Simulation summary

We ran rev-vdW-DF2//r2SCAN+rVV10 on the reaction [C2H5O]* + Hf(NMe2)4 → NMe2* + [C2H5O]Hf(NMe2)3 (Hf(NMe2)4 = tetrakis(dimethylamido)hafnium) at a full inhibitor layer of ethanol (bound by EtOH → C2H5O* + ½ H2; 5.9 per nm²) on clean Mo(110) (1.54 nm² surface unit cell) (remark: not checked against measurements; the separated products may be too high) and found that its reaction energy to the fully separated products, referenced to the separated reactants is 0.63 eV. We ran r2SCAN+rVV10 on (Al, Ta) co-doped SrHfO$_3$ perovskite (1 Al and 1 Ta on Hf sites per 8 f.u.) (stress-free P-1 cell, most stable atomic arrangement found) (remark: not checked against measurements) and found that its fractional contribution of oxygen to the valence band edge is 0.96, its CBM Ta fraction is 0.51, its CBM Hf fraction is 0.35, its CBM O fraction is 0.10 and its CBM Sr fraction is 0.05. We ran PBEsol on r2SCAN geometries on Cu substituting for Ta in amorphous Ta$_{36}$Si$_{14}$N$_{50}$ (averaged over sites) (remark: not checked against measurements; a learned potential made the glass; some hops don't start from their lowest state; the glass settled further at some sites; only 1 site gave a value; sites were chosen for an easy hop of the host's atom) and found that its jump barrier into an adjacent tantalum vacancy is 0.05 eV. When one CH4 molecule in porous carbon-doped oxide (SiCOH) with a methyl-to-silicon ratio of 2:3 (Si$_{27}$C$_{18}$O$_{45}$H$_{54}$ supercell) (at rest in the deepest energy well of a single cell, centered 2.82 Å from the closest atom of the undisturbed matrix, with a closest H–H contact of 2.53 Å) is calculated with r2SCAN+rVV10 (remark: the glass is a bond-switching model), the highest harmonic frequency from the guest-only partial Hessian is 3140 cm⁻¹, the 2nd largest harmonic wavenumber of the guest species with the host immobilized is 3130 cm⁻¹, the harmonic vibrational frequency of the guest's 3rd highest mode with the glass atoms frozen is 3120 cm⁻¹, the 4th largest harmonic wavenumber of the guest species with the host immobilized is 3010 cm⁻¹, the 5th largest harmonic wavenumber of the guest species with the host immobilized is 1540 cm⁻¹ and the 6th largest harmonic wavenumber of the guest species with the host immobilized is 1540 cm⁻¹. When W(110) + 28.3 H/nm² (adsorbed on the bare surface) (surface unit cell of 0.85 nm²) is calculated with r2SCAN+rVV10 (remark: this method missed its lab check on level shifts), the work function is 4.43 eV and the change in surface work function compared with the surface before modification is -0.50 eV. We ran DFT-r2SCAN on the complex of an interstitial B atom and a substitutional F_Cu defect in Cu [Fm-3m, no. 225] (108-atom host supercell) and found that its B–F separation in the most stable configuration found is 1.42 Å. We ran LAK on r2SCAN geometries on an O atom (bonded to 2 In and 2 Zn; 2.87 Å from the defect) at an O vacancy holding one H (charge +1; as H on metal; the missing O was bonded to 1 In, 1 Ga and 2 Zn; nearest metals Zn at 1.9 Å, Ga at 1.9 Å, In at 2.2 Å, Zn at 2.4 Å and In at 3.4 Å) in amorphous In-Ga-Zn oxide (In:Ga:Zn = 1:1:2) (remark: such values missed their lab check; a learned potential made the glass) and found that its ¹⁷O quadrupolar coupling constant C_Q is -2.37 MHz. When an O atom (bonded to 2 Ga and 1 Zn; 3.67 Å from the defect) at an O vacancy holding one H (charge +1; as H on metal; the missing O was bonded to 3 Ga and 1 Zn; nearest metals Ga at 1.8 Å, Ga at 2.2 Å, Ga at 2.3 Å, Zn at 2.3 Å and Ga at 2.9 Å) in amorphous phase of In-Ga-Zn-O with 1:3:2 cation stoichiometry is calculated with HSE06 on r2SCAN geometries (remark: such values missed their lab check; a learned potential made the glass), the ¹⁷O quadrupolar coupling constant C_Q is 5.66 MHz. When the band of the bend of SiH bonded to Ge (one mode per cell) at the reacting site after the step SiH3* → SiH* + H2(g) (at two bonded surface atoms (Ge-SiH3 and Ge-H)) on otherwise H-terminated Ge(110) (1.4 nm² supercell) is calculated with DFT-PBEsol (remark: the product may have lower forms), the harmonic normal-mode frequency is 504 cm⁻¹. When the (10-13) twin grain boundary in WC-structure MoP is calculated with DFT-r2SCAN (remark: not checked against measurements), the separation energy is 3.49 J m-2. When an isolated system of one neutral cobalt atom and one neutral zirconium atom (lowest electronic state found, classical scattering, repulsive part of the potential, vs. center-of-mass energy) is calculated with scalar-relativistic CCSD(T) (remark: not checked against measurements; less sure, as one determinant describes the pair poorly), the MTCS at 100 eV is 3.55 Å², the MTCS at 300 eV is 2.32 Å², the MTCS at 1000 eV is 1.35 Å² and the MTCS at 3000 eV is 0.711 Å². When gaseous AlCl3(CO) (name: carbonyltrichloroaluminium) is calculated with B2GP-PLYP-D3(BJ)//ωB97X-D3(BJ) (remark: not checked against measurements), the IE_v is 11.30 eV, the AIE is 10.80 eV, the EA_v is 0.28 eV, the EA (adiabatic) is 1.58 eV and the anion vertical detachment energy is 2.68 eV. When the N-H pair (N$_\text{O}$–H$_\text{i}$) in zircon-type HfSiO$_4$ (charge -1, spin 1/2, about C1 symmetry, nucleus: O with 1 Si at 1.61 Å and 2 Hf at 2.18 Å, 2.18 Å from the atom with the most spin) is calculated with r2SCAN on HSE06 geometries (remark: this charge is never the stable one; in a test radical the isotropic part was over 25% off the all-electron value), the ¹⁷O isotropic hyperfine coupling constant is 2.79 MHz and the electron–nuclear dipolar coupling constant T for ¹⁷O (A∥ = A$_{iso}$ + 2T) is -0.70 MHz. When a single Cu adatom at a B step (with a triangular microfacet) of fcc Co(111) is calculated with transition-state theory on RPBE (remark: the same calculation in r2SCAN+rVV10 missed its lab check on barriers), the step-edge diffusion hop rate per path along the lower side of the step at 25 °C is 5e+07 s⁻¹, the step-edge diffusion hop rate per path along the lower side of the step at 100 °C is 4.1e+08 s⁻¹, the step-edge diffusion hop rate per path along the lower side of the step at 250 °C is 4.5e+09 s⁻¹ and the step-edge diffusion hop rate per path along the lower side of the step at 400 °C is 1.7e+10 s⁻¹. When substitutional Cr in diamond cubic Si [Fd-3m, no. 227] (charge 0, spin 1, about Td symmetry, nucleus: Cr with 4 Si at 2.44 to 2.45 Å, part of the defect and with the most spin) is calculated with PBEsol on HSE06 geometries (remark: may be spin-contaminated), the integrated spin magnetization in the atom's Voronoi volume is 2.683 electrons. We ran transition-state theory on rev-vdW-DF2//r2SCAN+rVV10 on pentakis(dimethylamido)tantalum adsorbed on a full inhibitor layer of bis(dimethylamino)dimethylsilane (bound by SiMe2(NMe2)2 → SiC6H17N2* + ½ H2; 1.9 per nm²) on bare Ru(0001) (1.57 nm² cell, gas at 10 Pa) (remark: not checked against measurements; with estimated vibrations) and found that its log10 θ$_{eq}$ of the intact molecule at 250 °C, neglecting reactions is -10.8. We ran HSE06 on r2SCAN geometries on an O atom (bonded to 1 In and 2 Ga; 3.24 Å from the defect) at an O vacancy holding one H (charge -1; as H on metal; the missing O was bonded to 4 In; nearest metals In at 2.0 Å, In at 2.1 Å, In at 2.2 Å, In at 2.8 Å and Ga at 3.3 Å) in amorphous InGaO_x (In/Ga = 1/2) (remark: such values missed their lab check; a learned potential made the glass; metals trap two of the electrons, and in HSE06 such forms are almost never as stable as charge +1) and found that its ¹⁷O quadrupolar coupling constant C_Q is 5.41 MHz. When an Al atom (in C4H9AlO; bonded to O and C, and to 2 O of the surface) of the adsorbed product of the step O-AlMe(OiPr)* + H → O-Al(OiPr)(CH2)* + H2 (earlier: AlMe2(OiPr) monomer binds at O-H and loses Me as CH4) on (101)-oriented α-cristobalite SiO$_2$ with a single-silanol surface concentration of 4.9 × 10¹⁴ cm⁻² (adsorbate coverage of 0.61 per nm²) is calculated with HSE06 ΔSCF on r2SCAN+rVV10 geometries (remark: its lab check passed, but had no case like this; its calibration, in a metal, may not carry over; the product may have lower forms), the BE(Al 2p3/2) relative to E$_{vac}$ of the surface prior to adsorption (single-line experimental calibration) is 79.57 eV. When wurtzite ZnO doped with 25% Be on the cation sites (fully relaxed, one Zn$_{36}$Be$_{12}$O$_{48}$ SQS, lowest unconstrained polarization switching pathway found for 48 f.u.) is calculated with DFT-PBEsol (remark: not checked against measurements), the polarisation switching barrier is 46.9 meV per formula unit. When Zr on Si's site in beta-Si3N4 [P63/m] (neutral, 1e20 defects/cm³, averaged over directions) is calculated with PBEsol (partly with r2SCAN force constants) + T-matrix and Boltzmann transport (remark: the same calculation in r2SCAN missed its lab check; may not be converged in the phonon mesh; this method makes the pure crystal's conductivity far too high), the LTC at 300 K with the defect modelled solely by its mass difference ΔM is 86.9 W/m-K and the lattice thermal conductivity κ$_L$ at 300 K including only the force-constant perturbation of the defect is 77.9 W/m-K. When a surface Ga atom (bonded to 3 N, and to C of the adsorbate; 0.2 Å above the adsorbate-free surface's top heavy atom) beside reacted SiMe3(NMe2) (split into C4H12NSi (on Ga and N) and CH3 (on Ga)) on clean GaN(10-10) (adsorbate coverage of 1.01 per nm²) is calculated with PBEsol ΔSCF on r2SCAN+rVV10 geometries (remark: its lab check passed, but had no case like this; its calibration, in a metal, may not carry over; other products may be lower), the BE(Ga 2p3/2) relative to E$_{vac}$ of the surface prior to adsorption (single-line experimental calibration) is 1121.85 eV. We ran transition-state theory on r2SCAN+rVV10 (no better than guessing on published processes) on the initial uptake of MoCl5 after the inhibitor acetylacetone (enol) (100 Pa; a layer with a one-molecule gap in each cell wherever it stays) on bare W(110) versus amorphous Si3N4 with 4.3 NH2 and 4.3 NH per nm² (precursor at 10 Pa) (remark: this method missed its lab check on sticking probabilities; first steps on ideal surfaces, not a film's selectivity; one patch of a glass that a learned potential made; the slab has a lower form; this approach missed its lab check on selectivity; uptake on Si3N4 may be too high; uptake on W(110) may be too high) and found that its log10 of the relative uptake rate on W(110) versus Si$_3$N$_4$ at 250 °C is 0.0, its log10 of the relative uptake rate on W(110) versus Si$_3$N$_4$ at 400 °C is 0.1 and its log10 of the relative uptake rate on W(110) versus Si$_3$N$_4$ at 550 °C is 7.1. When the gas-phase ion-pair formation e⁻ + 1-C4F8 → CF2CFCF2CF2⁺ + F⁻ + e⁻ (parent molecule: octafluoro-1-butene) is calculated with B2GP-PLYP-D3(BJ)//ωB97X-D3(BJ) (remark: not checked against measurements), the thermodynamic threshold energy at 0 K is 10.58 eV. We ran r2SCAN + SOC on YPd [Cmcm, no. 63] (remark: not checked against measurements) and found that its specific Sharvin conductance, (111) plane is 0.662 ×10¹⁵ S/m² and its direction-averaged specific Sharvin conductance is 0.595 ×10¹⁵ S/m². When wurtzite GaN doped with 4.17% Dy on the cation sites (stress-free, Ga$_{46}$Dy$_2$N$_{48}$ SQS supercell, one configuration) is calculated with DFT-PBEsol (remark: not checked against measurements), the electromechanical coupling factor kt² is 2.0 %. When the electron-induced dipolar dissociation of gaseous BFCl$_2$ into Cl⁻ and BFCl⁺ is calculated with ωB97M-V//ωB97X-D3(BJ) (remark: not checked against measurements), the thermodynamic threshold energy at 0 K is 9.39 eV. We ran harmonic transition-state theory on optB88-vdW//rev-vdW-DF2 on MoN(CO)$_3$* → MoN(CO)$_2$* + CO* on the Mo/N-terminated β-Mo$_2$N(001) surface (remark: the same calculation in rev-vdW-DF2 missed its lab check on barriers; no saddle, and the path may rise further) and found that its log10(k$_f$/s⁻¹) at 200 °C is 7.8, its log10(k$_f$/s⁻¹) at 300 °C is 8.6, its log10(k$_f$/s⁻¹) at 400 °C is 9.3 and its log10 of the reverse rate constant in s⁻¹ at 300 °C, per site at unit coverages is 6.1. We ran DFT-r2SCAN on polar orthorhombic (Pca21) HfO$_2$ with Gd on 12.5% of the cation sites and compensating vacancies on 3.12% of the O sites (all stresses relaxed to zero, one SQS model Hf$_{28}$Gd$_4$O$_{62}$, homogeneous (not domain-wall) switching with polar and spacer layers swapped) (remark: the same calculation in r2SCAN+rVV10 missed its lab check; real films switch at far lower fields) and found that its intrinsic coercive field from max. dE/dP along the path, forward switching is 10.1 MV/cm and its intrinsic coercive field from the maximum slope of the switching path, backward is 2.6 MV/cm. When Al(CH3)3Br adsorbed on Al-terminated Al3Ta(110) is calculated with rev-vdW-DF2, the d(Br_ads–Al_surf), shortest is 2.50 Å, the Al–Br bond length in the adsorbate is 2.64 Å and the longest intra-adsorbate Al-C bond length is 2.03 Å. When Ti(CH$_2$)(CH$_3$) on Si-terminated C54-TiSi$_2$(111) is calculated with rev-vdW-DF2, the total net Bader charge summed over the adsorbate atoms is -0.65 e, the ΔΦ (after minus before adsorption) at one adsorbate per 1.36 nm² is -0.64 eV and the highest-frequency harmonic mode of the adsorbate is 3007 cm⁻¹. We ran transition-state theory on optB88-vdW//r2SCAN+rVV10 on the reaction O-H* + Ru(EtCp)2 → O-Ru(EtCp)* + EtCpH (Ru(EtCp)2 = bis(ethylcyclopentadienyl)ruthenium) at a full inhibitor layer of acetylacetone (enol) (bound by Hacac + OH* → C5H7O2* + H2O; 3.0 per nm²) on hydroxylated monoclinic ZrO2(-111), with 4.5 bridging OH per nm² (1.33 nm² cell, gas at 10 Pa) (remark: not checked against measurements; from a constrained structure, not a true saddle; with estimated vibrations) and found that its Arrhenius parameter E$_a$ for the rate constant from the adsorbed state at 250 °C is 5.36 eV, its lg(k/s⁻¹) for the reaction starting from the adsorbed state, 250 °C is -39.1 and its log10 of the reactive sticking coefficient at 250 °C is -50.0. When the elementary step cyclo[CCCH$_2$CH$_2$CCHCH$_2$CH$_2$]* + O* -> cyclo[CCCH$_2$CH$_2$CCCH$_2$CH$_2$]* + OH* on the Ir(211) surface is calculated with r2SCAN+rVV10//rev-vdW-DF2 (remark: not checked against measurements), the ΔE$_r$ (each adsorbed species calculated separately) is 0.26 eV.